β-N4Si3 / r2SCAN+rVV10 / calculated E_g^dir 5.076 eV [experiment: N4Si3 (γ, spinel, Fd-3m): band gap = 5.05 eV (direct)]